Computed values

the reaction Rh(cod)(Cp)* → Rh(cyclo[CCH2CH2CHCHCH2CH2CH])(Cp)* + H* on Rh(211) precovered with 11.2 H per nm², 1.78 nm² cell, cod: 1,5-cyclooctadiene
functional: harmonic transition-state theory on rev-vdW-DF2
remark: this method missed its lab check on clean surfaces' barriers; an adsorbate's ring lies on the surface, and has nearly left its metal; the barrier may be too high, as the path starts above the reactants' lowest state; may be too fast, as any rise to the separated fragments isn't counted
lg(k<sub>fwd</sub>/s⁻¹) at 200 °C: 3.5
lg(k<sub>fwd</sub>/s⁻¹) at 300 °C: 5.0
lg(k<sub>fwd</sub>/s⁻¹) at 400 °C: 6.1

the reaction Al(Me-amd)(C2H5)2* → Al(C2H5)2* + Me-amd* on Al-terminated Ni2Al3(10-11), Me-amd: N,N'-dimethylacetamidinate
functional: harmonic transition-state theory on rev-vdW-DF2
remark: this method missed its lab check on barriers
lg(k<sub>fwd</sub>/s⁻¹) at 200 °C: 4.7
lg(k<sub>fwd</sub>/s⁻¹) at 300 °C: 6.3
lg(k<sub>fwd</sub>/s⁻¹) at 400 °C: 7.5
log10 of the reverse reaction rate per site in s⁻¹ at unit coverages and 300 °C: 2.3
reactive sticking coefficient at 300 °C (log10): 0.0